Simulation summary

Crystal; Theory; Distance from Si to the nearest Ta [Å]
Si in place of one Ta atom 0.6 Å below the N-terminated ε-TaN(10-11) surface; rev-vdW-DF2; 2.68